DFT results

crystal; space group; functional; result
Zr2Ti2Cu3; P6/mmm; isotropic Eliashberg theory in PBEsol; Tc (isotropic Migdal–Eliashberg) 7.7 K
Ca6Tl5F2; I4/mmm; GGA-PBE; "smallest unscreened plasma frequency for any polarisation direction 0.41 eV; largest plasma energy ħω_p along any direction 5.81 eV; r.m.s. velocity on the Fermi surface 7.06 10⁵ m/s; bulk resistivity times mean free path, ρ0λ 17.4 10⁻¹⁶ Ω m²; ρ × λ (best axis) 11.6 10⁻¹⁶ Ω m²; current spin polarisation (positive for majority spin) 0.0 %"